Calculated properties

Task: estimate the r²SCAN result for Co6Ga2Se7S2 in F222.
Answer: theoretical band-gap energy 0.82 eV

Q: What does r2SCAN+rVV10 give for NaEu2InSe4 in Cmmm?
A: The theoretical band-gap energy is 0.00 eV.

Task: estimate the r²SCAN result for cadmium hafnate (CdHfO₃) in R32, no. 155.
Answer: theoretical band-gap energy 2.98 eV

Q: What does rev-vdW-DF2 give for TlBrO₃ in R3m, no. 160?
A: The theoretical band-gap energy is 3.32 eV.

Q: What does HSE give for PtY₆I₁₀ in P1̄, no. 2?
A: The theoretical band-gap energy is 1.09 eV.

Task: estimate the r2SCAN+rVV10 result for SrSiH₂ in P2₁/m, no. 11.
Answer: theoretical band-gap energy 0.00 eV

Task: estimate the HSE result for lithium tetracyanoborate (LiBC₄N₄) in P4̄3m, no. 215.
Answer: theoretical band-gap energy 8.09 eV

Task: estimate the DD-r2SCANH result for boron oxide (B₂O₃) in Pbcn, no. 60.
Answer: theoretical band-gap energy 12.72 eV
Experiment gives B2O3 (amorphous) an optical gap of 7.2 eV (UV absorption edge).